Calculated properties

| Compound | System | Functional | Result |
|---|---|---|---|
| gaseous AlOF2 | name: difluorooxoaluminium | ωB97M-V//ωB97X-D3(BJ) | O 2p character of the added electron's orbital in the geometry-optimised anion 90 %; Al 3p character of the added electron's orbital in the geometry-optimised anion 6 %; √⟨r²⟩ of the excess-electron orbital at the anion's equilibrium structure 1.1 Å |
| gaseous OsO4 | name: osmium tetroxide | ωB97M-V//ωB97X-D3(BJ) | O 2p character of the added electron's orbital in the geometry-optimised anion 55 %; Os 5d character of the added electron's orbital in the geometry-optimised anion 41 %; √⟨r²⟩ of the excess-electron orbital at the anion's equilibrium structure 1.6 Å |
| gaseous PtO2 | name: platinum dioxide | ωB97M-V//ωB97X-D3(BJ) | O 2p character of the added electron's orbital in the geometry-optimised anion 59 %; Pt 5d character of the added electron's orbital in the geometry-optimised anion 40 %; √⟨r²⟩ of the excess-electron orbital at the anion's equilibrium structure 1.5 Å |
| gaseous Ge(OEt)3 | name: triethoxogermanium | ωB97M-V//ωB97X-D3(BJ) | O 2p character of the added electron's orbital in the geometry-optimised anion 31 %; Ge 4p character of the added electron's orbital in the geometry-optimised anion 31 %; Ge 4s character of the added electron's orbital in the geometry-optimised anion 26 %; C 2p character of the added electron's orbital in the geometry-optimised anion 5 %; √⟨r²⟩ of the excess-electron orbital at the anion's equilibrium structure 1.9 Å |
| gaseous Ge(O)Me | name: methyloxogermanium | ωB97M-V//ωB97X-D3(BJ) | O 2p character of the added electron's orbital in the geometry-optimised anion 43 %; Ge 4p character of the added electron's orbital in the geometry-optimised anion 16 %; C 2p character of the added electron's orbital in the geometry-optimised anion 15 %; Ge 4s character of the added electron's orbital in the geometry-optimised anion 14 %; excess-electron MO fraction outside the free atoms' occupied AO shells (optimized anion) 6 %; √⟨r²⟩ of the excess-electron orbital at the anion's equilibrium structure 2.0 Å |